DFT results

Formula; Symmetry; System; lab value; Theory; Remark; Result
Pb₅HgSe₃Te₃; P3m1; -; -; TASK; -; hole mass (harmonic mean over directions) 0.287 m_e
Ge₂STeSe₂; Cm; -; -; r2SCAN+D3(BJ); doubtful; hole mass (harmonic mean over directions) 1.756 m_e
MgHgZn₂S₄; R3m; -; -; r2SCAN+rVV10; -; hole mass (harmonic mean over directions) 0.493 m_e
KNa3SiCN4; Cm; -; -; DFT-r2SCAN; doubtful; hole mass (harmonic mean over directions) 3.189 m_e
MgCd2S3; P3m1; +3.6% biaxial strain in the (0001) plane; -; DFT (LDA); -; hole mass (harmonic mean over directions) 0.396 m_e
KNaZn₂As₂; P3̄m1; -; -; MN15-L; -; hole mass (harmonic mean over directions) 0.172 m_e
ScGa3Al4N8; P3m1; -; -; DFT (LDA); -; hole mass (harmonic mean over directions) 0.753 m_e
InGa₅As₅Sb; P3m1; -; -; DFT-HSE06; doubtful: the gap is so narrow that the bands may be inverted; hole mass (harmonic mean over directions) 0.121 m_e
Na₂Li₂HfO₄; C2/m; -; -; DFT-PBEsol; doubtful; hole mass (harmonic mean over directions) 1.327 m_e
Be₂SnSiP₄; I4̄; -; -; EV93; -; hole mass (harmonic mean over directions) 0.292 m_e
CdPbSTe; Pmm2; -; -; DFT-HSE06; doubtful; hole mass (harmonic mean over directions) 0.161 m_e
MgZn3F8; Immm; -; -; DFT-HSE06; doubtful; hole mass (harmonic mean over directions) 1.789 m_e
CsRb₂MgI₅; Immm; -; -; DFT-PBEsol; doubtful; hole mass (harmonic mean over directions) 1.264 m_e
CsRb₃TeSe; I2₁2₁2₁; -; -; DFT-PBEsol; -; "hole mass (harmonic mean over directions) 1.966 m_e; shear modulus (Hill average) 5.63 GPa; Young's modulus (Hill average) 14.83 GPa; highest zone-centre vibration of the computed cell 96.18 cm⁻¹; energy of mixing from CsRb3Te2 and CsRb3Se2 in the P-4m2 structure 5.455 meV/atom; Poisson's ratio (Hill average) 0.317"
RbHgBiBr6; P312; -; -; LAK; doubtful; hole mass (harmonic mean over directions) 6.961 m_e
Ca₃Hf₂ZrN₆; C2/m; -; -; r2SCAN+SOC; -; hole mass (harmonic mean over directions) 0.415 m_e
TeSeO₆; R32; 2:2 superlattice; -; DFT-PBEsol; -; "hole mass (harmonic mean over directions) 3.021 m_e; shear modulus (Hill average) 110.5 GPa; Young's modulus (Hill average) 249.4 GPa; Poisson's ratio (Hill average) 0.128; longitudinal speed of sound in a polycrystal 6.633 km/s; transverse speed of sound in a polycrystal 4.332 km/s"
Mg4SiGeO8; F-43m; -; -; SCAN; -; "hole mass (harmonic mean over directions) 2.115 m_e; energy of mixing from Mg2SiO4 and Mg2GeO4 in the Fd-3m structure 6.204 meV/atom"
SrPbCl4; P4/mmm; -; -; DFT-PBEsol; -; "hole mass (harmonic mean over directions) 1.277 m_e; shear modulus (Hill average) 13.80 GPa; Young's modulus (Hill average) 37.17 GPa; elastic constant C11 57.96 GPa; elastic constant C12 39.27 GPa"
Li₂SrCaBi₂; P3̄m1; -; -; TASK; -; hole mass (harmonic mean over directions) 0.210 m_e
titanium orthosilicate (TiSiO₄); Cmmm; -; -; N12; -; "hole mass (harmonic mean over directions) 1.952 m_e; shear modulus (Hill average) 155.8 GPa; Young's modulus (Hill average) 391.0 GPa; Poisson's ratio (Hill average) 0.255; longitudinal speed of sound in a polycrystal 10.45 km/s"
SbAsP₆; R3; -; -; DFT (LDA); doubtful; hole mass (harmonic mean over directions) 0.466 m_e
Be₂HgZnTe₄; P3m1; -; -; DFT (LDA); -; hole mass (harmonic mean over directions) 0.206 m_e
Mn2GeS4; I-42m; -; Mn2GeS4 (orthorhombic, Pnma): ordered moment 4.7 μB (for Mn, 4.2 K); DFT (LDA); -; "hole mass (harmonic mean over directions) 1.456 m_e; largest spin moment on one atom 4.084 μB"